DFT results

hexagonal Sr2Cu2SiGe in P-6m2 / DFT-PBEsol / electronic density of states near the Fermi level (within about 0.2 eV): 0.752 states/eV per atom / arithmetic mean of the Voigt and Reuss shear moduli: 29.69 GPa / E_VRH: 76.72 GPa / elastic stiffness constant C11: 113.5 GPa / elastic stiffness constant C12: 65.40 GPa / elastic stiffness constant C13: 30.11 GPa
cubic HfFeIrIn in F-43m, biaxially strained by +2.4% in the (110) plane / vdW-DF / electronic density of states near the Fermi level (within about 0.2 eV): 0.353 states/eV per atom / Fermi velocity averaged over the Fermi surface: 2.149 10⁵ m/s / E_strain: 17.68 meV atom⁻¹ / mean in-plane normal stress in the tension-positive convention: 6.525 GPa
tetragonal Ti2Au2Cu2InAl in P-4m2 / r2SCAN+rVV10 / electronic density of states near the Fermi level (within about 0.2 eV): 0.446 states/eV per atom
rhombohedral PdRuF6 in R-3, ε_biax = +1% in the (0001) plane, all other strains zero / DFT-r2SCAN (remark: doubtful: two programs disagree under PBEsol) / electronic density of states near the Fermi level (within about 0.2 eV): 0.565 states/eV per atom / E_strain: 0.669 meV atom⁻¹
cubic ZrTaMo2 in Fm-3m / DFT (LDA) / electronic density of states near the Fermi level (within about 0.2 eV): 1.065 states/eV per atom / Fermi velocity averaged over the Fermi surface: 5.569 10⁵ m/s
trigonal HfZrN in P3m1 / DFT (LDA) / electronic density of states near the Fermi level (within about 0.2 eV): 0.942 states/eV per atom / Fermi velocity averaged over the Fermi surface: 2.679 10⁵ m/s
tetragonal V3Al in P4/mmm / AM05 / electronic density of states near the Fermi level (within about 0.2 eV): 0.729 states/eV per atom / Fermi velocity averaged over the Fermi surface: 2.839 10⁵ m/s
YCuPdIn in F-43m, on the lattice of YPtPdIn / DFT-HSE06 / electronic density of states near the Fermi level (within about 0.2 eV): 0.484 states/eV per atom / Fermi velocity averaged over the Fermi surface: 6.600 10⁵ m/s
tetragonal PdNiSi in P42/mmc / GAM / electronic density of states near the Fermi level (within about 0.2 eV): 0.577 states/eV per atom / arithmetic mean of the Voigt and Reuss shear moduli: 41.91 GPa / E_VRH: 115.8 GPa / elastic stiffness constant C11: 220.4 GPa / elastic stiffness constant C12: 109.7 GPa / elastic stiffness constant C13: 152.0 GPa
tetragonal Zr3ScCd4 in I4mm / r2SCAN+SOC / electronic density of states near the Fermi level (within about 0.2 eV): 0.511 states/eV per atom
cubic MoGe in Pm-3m, cell parameters taken from MoSi / HSEsol / electronic density of states near the Fermi level (within about 0.2 eV): 0.889 states/eV per atom
hexagonal Ni6GeSi2 in P-6 / DFT-r2SCAN / electronic density of states near the Fermi level (within about 0.2 eV): 0.317 states/eV per atom